DFT results

Calculations on WN(0001) (P6̄m2)/CuGaSe₂(103) (I4̄2d) with r2SCAN+rVV10 (remark: this method failed a lab check: work of separation) yield a work of separation of 2.98 J/m².